We ran PBEsol on HSE06 geometries on a defect pair of a nitrogen-on-oxygen substitution and a hydrogen interstitial defect in monoclinic zirconia (space group P2$_{1}$/c) (charge -1, spin 1/2, on the O site with 3 Zr at a mean 2.09 Å, about C1 symmetry, nucleus: Zr with 7 O at 2.03 to 2.30 Å, 3.97 Å from the atom with the most spin) (remark: hardly checked against measurements for such a metal; this charge is never the stable one; much of the isotropic part may be the PAW potential's error; the isotropic part is numerically unsure by about 3 MHz; the orbital term is left out, and may be large; the isotropic part lacks core polarization) and found that its isotropic component of the ⁹¹Zr hyperfine tensor is 5.35 MHz.